{"compound": "trigonal Hf3Se6Te4Zr2", "space_group": "No. 156", "system": "neutral zirconium-site vacancy (site 2 of 2), 45-atom cell, chemical potentials of the pure elements", "method": "SevenNet-0 (machine-learned potential)", "remark": "doubtful: it includes the strain energy of another functional's geometry", "formation energy [eV]": 3.9}
{"compound": "tetragonal BC4KN4", "space_group": "No. 88", "system": "neutral carbon-site vacancy, 40-atom cell, chemical potentials of the pure elements", "method": "SOGGA11", "remark": "doubtful: it includes the strain energy of another functional's geometry", "formation energy [eV]": 2.3}
{"compound": "Co4NiCu3", "space_group": "R-3m", "system": "neutral Cu vacancy, 32-atom cell, from the pure elements", "method": "r2SCAN", "formation energy [eV]": 1.2}
{"compound": "tetragonal Ag3Cu", "space_group": "No. 123", "system": "neutral copper-site vacancy, supercell size: 32 atoms, chemical potential limit: Cu-rich", "method": "PET-MAD-S 1.6 (machine-learned potential)", "formation energy [eV]": 0.5}
{"compound": "trigonal AsIn4N3", "space_group": "No. 156", "system": "neutral nitrogen-site vacancy (site 1 of 3), 32-atom cell, chemical potentials of the pure elements", "method": "LDA", "remark": "doubtful: it includes the strain energy of another functional's geometry", "formation energy [eV]": 1.6}
{"compound": "tetragonal Mo3Ta5", "space_group": "No. 123", "system": "neutral tantalum-site vacancy (site 3 of 3), supercell size: 32 atoms, chemical potential limit: Mo-rich", "method": "HSE06", "remark": "doubtful: it includes the strain energy of another functional's geometry", "formation energy [eV]": 4.5}
{"compound": "tetragonal Na4NpO5", "space_group": "No. 87", "system": "neutral neptunium on the sodium site, 30-atom cell, chemical potentials of the pure elements", "method": "MS-PBEl", "remark": "doubtful: it includes the strain energy of another functional's geometry", "formation energy [eV]": -0.4}
{"compound": "hexagonal ordered MoS0.5Te1.5", "space_group": "No. 187", "system": "neutral molybdenum on the tellurium site (site 3 of 3), 36-atom cell, chemical potentials of the pure elements", "method": "MACE-MPA-0 (machine-learned potential)", "remark": "doubtful: it includes the strain energy of another functional's geometry", "formation energy [eV]": 3.1}
{"compound": "Ge5Si2", "space_group": "Imm2", "system": "neutral Ge vacancy (site 6 of 6), 28-atom cell, Ge-rich", "method": "BLYP", "remark": "doubtful: it includes the strain energy of another functional's geometry", "formation energy [eV]": 1.5}
{"compound": "GaAl3P3As", "space_group": "Pm", "system": "neutral Al-on-P antisite (next to 3 Al and 1 Ga), 32-atom cell, from the pure elements", "method": "MACE-MPA-0 (machine-learned potential)", "formation energy [eV]": 2.7}
{"compound": "orthorhombic BiLi4Rb2Sb", "space_group": "No. 25", "system": "neutral rubidium self-interstitial, 32-atom cell, chemical potentials of the pure elements", "method": "BEEF-vdW", "remark": "doubtful: it includes the strain energy of another functional's geometry", "formation energy [eV]": 1.8}
{"compound": "monoclinic ordered In0.375Al0.625N", "space_group": "No. 8", "system": "neutral nitrogen-site vacancy (site 1 of 8), 48-atom cell, chemical potentials of the pure elements", "method": "PBEsol", "formation energy [eV]": 2.8}
{"compound": "tetragonal Co5NiSe8", "space_group": "No. 119", "system": "neutral selenium-site vacancy (next to 4 Co), 28-atom cell, chemical potentials of the pure elements", "method": "N12", "remark": "doubtful: it includes the strain energy of another functional's geometry", "formation energy [eV]": 2.9}
{"compound": "tetragonal MoSiV2", "space_group": "No. 131", "system": "neutral silicon-site vacancy, 32-atom cell, chemical potentials of the pure elements", "method": "PBEsol", "formation energy [eV]": 5.4}
{"compound": "monoclinic As2CuY", "space_group": "No. 12", "system": "neutral copper self-interstitial, 32-atom cell, chemical potentials of the pure elements", "method": "HSE06", "remark": "doubtful: it includes the strain energy of another functional's geometry", "formation energy [eV]": 0.2}
{"compound": "monoclinic ordered Hf0.2Ti0.8C", "space_group": "No. 12", "system": "neutral titanium-site vacancy (site 1 of 2), 30-atom cell, chemical potentials of the pure elements", "method": "rev-vdW-DF2", "remark": "doubtful: it includes the strain energy of another functional's geometry", "formation energy [eV]": 9.0}